Simulation summary

otherwise H-passivated Ge(110) surface, reaction SiH2(g) → SiH2* (addition to dangling bonds; the Si atom bridges the two sites) at two bonded surface atoms (bare Ge and bare Ge), lateral cell area of 1.36 nm² / r2SCAN+rVV10 (remark: this method missed its lab check on barriers; no saddle was found) / activation barrier (from the start of the path): 0.00 eV
β-Si3N4(0001) with mixed NH2 (6.0 per nm²) and NH (6.0 per nm²) termination, reaction N-H* + GaMe3 → N-GaMe2* + CH4 (first ligand exchange), lateral cell area of 1.50 nm² / ωB97M-V//r2SCAN+rVV10 (remark: r2SCAN+rVV10 missed its lab check on barriers) / activation barrier (from the adsorbed state): 1.57 eV / transition-state energy (relative to the separated reactants): 0.52 eV / reverse barrier (from the adsorbed products): 1.60 eV
bare W(110), reaction F* + BF2* → BF3 (ligand's removal by a reducing agent's fragment; following BF3 → BF2* + F*; the grafted B is bonded to two W of the surface), 1.13 nm² cell / r2SCAN+rVV10 (remark: not checked against measurements) / activation barrier: 0.28 eV / reverse barrier (from the adsorbed products): 0.39 eV
Si0.5Ge0.5(100), with OH on each dimer's Si and H on its Ge, on alternate sides of the row, reaction O-H* + SiMe3(NMe2) → O-SiMe3* + HNMe2 (SiMe3(NMe2) = (dimethylamino)trimethylsilane), slab cell with a surface area of 1.22 nm² / ωB97M-V//r2SCAN+rVV10 (remark: r2SCAN+rVV10 missed its lab check on barriers; one random arrangement of the alloy) / activation barrier (from the adsorbed state): 0.46 eV / transition-state energy (relative to the separated reactants): -0.37 eV
OH-terminated amorphous Al2O3 (7.2 OH nm⁻²), reaction C3H9OSi* + H2 → C3H10OSi + H* at a full inhibitor layer of chlorotrimethylsilane (bound by SiMe3Cl + H* → SiC3H9* + HCl; 2.7 per nm²), slab cell with a surface area of 1.11 nm² / r2SCAN+rVV10 (remark: this method missed its lab check on layers' densities and losses; one patch of a glass that a learned potential made; the slab has a lower form) / activation barrier (from the adsorbed state): 1.69 eV / transition-state energy (relative to the separated reactants): 1.62 eV
clean stepped Si(001)-2×1 with rebonded SB steps, reaction AsH3(g) → AsH2* + H* (dissociative adsorption) at the two atoms of the upper terrace's last dimer (bare Si and bare Si), lateral cell area of 4.73 nm² / RPBE//r2SCAN+rVV10 (remark: r2SCAN+rVV10 missed its lab check on barriers; the steps were kept buckled, though a level form with spins is lower in some methods) / activation barrier (from the adsorbed state): 0.52 eV / transition-state energy (relative to the separated reactants): 0.15 eV / reverse barrier: 1.98 eV
non-crystalline TiO2, reaction Ti-O + H2O → Ti-OH + H-O of one molecule with one Ti-O bond, attack at the Ti of one TiO6 unit, 2.02 Å bond taken as typical, leaving O shared by 3 Ti at 101° and 138° to this bond / rev-vdW-DF2 on r2SCAN+rVV10 geometries (remark: barely checked against measurements; a learned potential made the glass; other bonds change too; probably about 0.2 eV too low, to judge by coupled cluster on molecules; the search is unsure in glasses with a metal; includes the molecule's move from another atom, where it may react more easily; the attacked bond doesn't fully break; a higher saddle may lie on the way) / activation barrier (from the molecule's lowest state beside the bond): 0.48 eV
α-cristobalite SiO2(101) with 4.9 single silanols per nm², reaction O-SiH2(NHtBu)* + NH3 → O-SiH2(NH2)* + tBuNH2 (co-reactant's ligand exchange; following O-H* + SiH2(NHtBu)2 → O-SiH2(NHtBu)* + tBuNH2; the grafted Si is bonded to one O of the surface), 1.63 nm² cell / ωB97M-V//r2SCAN+rVV10 with a CCSD(T) cluster correction (remark: r2SCAN+rVV10 missed its lab check on barriers; a higher saddle may lie on the way; a lower path may exist) / activation barrier (from the adsorbed state): 0.99 eV / transition-state energy (relative to the separated reactants): 0.38 eV / overall barrier (largest rise from any state to a later one, desorption included): 1.05 eV
pristine Mo(110), reaction Ta(NMe2)5 → TaC8H24N4* + C2H6N* (Ta(NMe2)5 = pentakis(dimethylamido)tantalum), slab cell with a surface area of 1.12 nm² / optB88-vdW//r2SCAN+rVV10 (remark: r2SCAN+rVV10 missed its lab check on barriers; the adsorbed molecule has a nearly broken bond; the saddle may be that of another motion) / activation barrier (from the adsorbed state): 0.95 eV
bare TiN(100) slab, reaction OctSH → C8H17S* + H* (by S-H scission, on the surface's metal atoms; OctSH = 1-octanethiol), slab cell with a surface area of 1.78 nm² / optB88-vdW//r2SCAN+rVV10 (remark: r2SCAN+rVV10 missed its lab check on barriers; a structure isn't fully relaxed; crowded by its periodic images) / activation barrier (from the adsorbed state): 0.69 eV / transition-state energy (relative to the separated reactants): -0.87 eV
porous carbon-doped oxide (SiCOH) with a methyl-to-silicon ratio of 2:3 (Si27C18O45H54 supercell), reaction Si-O + H2O → Si-OH + H-O of one molecule with one Si-O bond, via the lowest-energy TS located among the bonds studied / rev-vdW-DF2 on r2SCAN+rVV10 geometries (remark: barely checked against measurements; the glass is a bond-switching model; probably about 0.2 eV too low, to judge by coupled cluster on molecules) / activation barrier (from the molecule's lowest state beside the bond): 1.32 eV
bare Ru(0001), reaction iPrOH → C3H7O* + H* (by C-H scission; iPrOH = isopropanol), 1.01 nm² cell / r2SCAN+rVV10 (remark: this method missed its lab check on barriers) / activation barrier (from the adsorbed state): 0.60 eV / transition-state energy (relative to the separated reactants): -0.49 eV
AlN(10-10), with one NH2 on each top Al and one H on each top N, reaction N-H* + WF6 → N-WF5* + HF (first ligand exchange), 0.93 nm² cell / HSE06-D3(BJ)//r2SCAN+rVV10 (remark: r2SCAN+rVV10 missed its lab check on barriers; other bonds change too) / activation barrier (from the adsorbed state): 0.89 eV / transition-state energy (relative to the separated reactants): -0.57 eV / reverse barrier (from the adsorbed products): 1.23 eV / overall barrier (largest rise from any state to a later one, desorption included): 0.89 eV
hydroxylated monoclinic ZrO2(-111), with 4.5 bridging OH per nm², reaction OH* + EtSH → SEt* + H2O (surface group's replacement), 1.33 nm² cell / r2SCAN+rVV10 (remark: not checked against measurements; no saddle was found; the barrier from the intact adsorbed state is unknown; the product isn't quite the equation's) / activation barrier (from the start of the path): 0.00 eV / overall barrier (largest rise from any state to a later one, desorption included): 1.09 eV
otherwise H-covered 4H-SiC(11-20), reaction CH3* → CH2* + H* (decomposition of an adsorbed fragment; the group's H moves to a surface C atom that is bonded to its site) at two bonded surface atoms (Si-CH3 and bare C), 1.07 nm² cell / HSE06-D3(BJ)//r2SCAN+rVV10 (remark: r2SCAN+rVV10 missed its lab check on barriers) / activation barrier: 1.92 eV / reverse barrier: 1.91 eV
H-covered GaN(0001)-(2×2) surface with N adatoms, reaction GeH4(g) + H* → GeH3* + H2(g) (exchange with a surface group; the molecule's H atom bonds to the surface group's H atom, and the rest of the molecule stays on the surface) at a surface N adatom, lateral cell area of 1.05 nm² / HSE06-D3(BJ)//r2SCAN+rVV10 (remark: not checked against measurements) / activation barrier (from the adsorbed state): 1.76 eV / transition-state energy (relative to the separated reactants): 1.37 eV / reverse barrier (from an intermediate): 2.63 eV / overall barrier (largest rise from any state to a later one, desorption included): 1.76 eV